Simulation summary

W(CO)6 adsorbed on Ru(0001), with a quarter layer of O in hcp hollows (2×2), coverage 0.99 per nm², reacted: split into WC5O5 (on Ru) and CO (on Ru), 1 W-C bond opened; rev-vdW-DF2 (remark: not checked against measurements; other products may be lower); adsorption energy with surface reaction, referenced to the gas-phase molecule (exothermic negative): -2.90 eV
HfO2 (amorphous), reaction Hf-O + H2 → Hf-H + H-O of one molecule with one Hf-O bond, one representative scissile bond (2.17 Å), attacked Hf centre bound to 7 O, leaving-group O bound to 4 Hf at 101°, 106° and 130° to the scissile bond; PBE0-D3(BJ) on r2SCAN+rVV10 geometries (remark: a learned potential made the glass; the attacked bond doesn't fully break); calculated electronic gap of the cell at k = 0 in the transition state (TS): 4.97 eV; calculated HOMO–LUMO gap of the product cell at Γ: 4.80 eV
bilayer of H-WSTe (Te-W-S from the bottom) on MoSe2 in AbA BcB stacking, stacking written from the bottom layer up, anion sites capitalized, lattice mismatch fully accommodated by strain; rev-vdW-DF2 (remark: not checked against measurements); E_VBM − E_vac (top side): -6.013 eV; CB edge position vs. top vacuum level: -5.398 eV
α-Al2O3 in R-3c, No. 167, Al-site Rh, charge state 0, 1×10²⁰ defects per cm³; PBEsol (partly with r2SCAN force constants) + T-matrix and Boltzmann transport (remark: the same calculation in r2SCAN missed its lab check); phonon thermal conductivity normal to the c-axis at 300 K: 29.3 W/(m·K); lattice thermal conductivity along the c axis at 300 K: 29.3 W/(m·K)
tetragonal Zr2Ni2Sn intermetallic in P4/mbm, No. 127; LAK (remark: not checked against measurements; the lattice has imaginary phonons at 295 K in one or more functionals); total Fermi surface area, summed over both spins: 17.9 Å⁻²; ⟨vF⟩: 4.77 ×10⁵ m/s; N(EF): 0.423 states/(eV atom)
H-covered InP(001), 2×2 reconstructed, reaction Al(CH3)3(g) + H* → Al(CH3)2* + CH4(g) (exchange with a surface group; the molecule's C atom bonds to the surface group's H atom, and the rest of the molecule stays on the surface) at a surface P atom, every dimer bearing a single H, lateral cell area of 1.39 nm²; ωB97M-V//r2SCAN+rVV10 (remark: not checked against measurements); binding energy before reaction (negative if bound): -1.13 eV; energy change on going from the separated reactants to the separated products: -0.90 eV; energy of reaction from isolated reactants to adsorbed products, before any product desorbs: -1.15 eV; E_des of the gaseous product: 0.24 eV
polar o-HfO2 co-doped with cation-site Sc (12.5%) and anion-site F (6.25%), zero pressure, single Hf28Sc4O60F4 SQS realization, uniform (no nucleation or domain walls) switching via Pbcm with through-plane O displacement past the cations; DFT (PBEsol) (remark: not checked against measurements); ΔEsw (switching barrier): 145.7 meV per formula unit; reaction energy of polarization switching, E_final − E_initial, without dopant rearrangement: -0.1 meV per formula unit; Psp (half the switching charge along c): 64.0 μC/cm²
electron-impact dissociative attachment of GaH2F gas forming GaHF and H⁻; CCSD(T)//ωB97X-D3(BJ) (remark: not checked against measurements); 0 K thermochemical threshold energy: 2.65 eV
amorphous InGaZnO4 quenched at 3 K/ps, Zn atom (bonded to 4 O; to 5 O without the defect; 2.46 Å from the defect) at an O vacancy holding two H (charge 0; as two H on metals; the missing O was bonded to 1 In, 1 Ga and 2 Zn; nearest metals Ga at 1.9 Å, Zn at 2.2 Å, In at 2.4 Å, Zn at 2.5 Å and Ga at 3.5 Å); HSE06 on r2SCAN geometries (remark: such values missed their lab check; a learned potential made the glass); zinc-67 quadrupolar coupling C_Q: -37.8 MHz
wurtzite ZnO in P63mc, No. 186, defect pair of a Zn vacancy defect and Zn-site Sn, charge 0, atom: O with 1 Sn at 1.93 Å and 2 Zn at 1.95 Å, 1.9 Å from the defect; HSE06 ΔSCF on r2SCAN geometries (remark: such values missed their lab check); O 1s core-electron binding energy shift (ΔCEBE) relative to the pristine lattice: 0.20 eV
non-crystalline SiO2 with 1 mol of OH per 6 mol of Si (simulation cell Si36O75H6), reaction Si-OH + H2O → Si-OH + H2O of one molecule with one Si-OH bond, bond with min. ETS among those tested; PBE0-D3(BJ) on r2SCAN+rVV10 geometries (remark: barely checked against measurements; the glass is a bond-switching model; probably about 0.2 eV too low, to judge by coupled cluster on molecules); Ea (from the molecule's lowest state next to the bond): 1.51 eV
orthorhombic Si2N2O in Cmc21, No. 36, N vacancy defect, charge 0, spin 1/2, about C1 symmetry, nucleus: O with 2 Si at 1.62 to 1.63 Å, 1.62 Å from the atom with the most spin; HSE06 hybrid DFT (remark: a lower, rearranged state exists; the state is in doubt); isotropic hyperfine interaction with the oxygen-17 nucleus: -45.3 MHz; ¹⁷O anisotropic HFCC A_aniso (A∥ = A_iso + 2A_aniso): -10.3 MHz; nuclear quadrupole coupling constant of ¹⁷O: -4.97 MHz; asymmetry of the EFG tensor: 0.28; atomic spin population (Voronoi partitioning): 0.064 electrons; local s-channel spin population (PAW-sphere projection): 0.005 electrons
4H-SiC, C-site B, 4H polytype, charge +1, spin 1, on the quasi-cubic site of C, about Cs symmetry, nucleus: Si with 4 C at 1.88 to 1.90 Å, 3.21 Å from the atom with the most spin; DD-PBE0 on HSE06 geometries (remark: the ground state is unsure; the isotropic part lacks core polarization); isotropic hyperfine constant a(²⁹Si): 5.46 MHz; ²⁹Si dipolar hyperfine coupling T (A∥ = a_iso + 2T): 0.63 MHz
Ti(CH3)Cl3* + H* -> Ti(CH3)Cl2* + HCl* step on the Si-terminated C54-TiSi2(111) slab; harmonic transition-state theory on RPBE//rev-vdW-DF2 (remark: a pose that displaces a surface atom is lower); log10 of the reverse rate coefficient in s⁻¹ per surface site at 300 °C, for unit coverages of the reacting species: 11.7
polar o-phase (Pca21) ZrO2 (001) film with 6 layers of metal ions and vacuum on both sides, polar axis ∥ c, adsorbate-free, P+ and P− faces refer to the as-cut slab; HSE06 on r2SCAN+rVV10 geometries (remark: not checked against measurements); E(parent bulk) − E(monoclinic P21/c bulk): 62.7 meV per cation
elementary step cyclo[CH(O)CH2CH2CHCHCH]* → cyclo[CCHCH(O)CH2CH2CH]* + H* on the W(110) surface; rev-vdW-DF2 (remark: not checked against measurements); surface reaction energy ΔE, each adsorbate in its own cell: -0.58 eV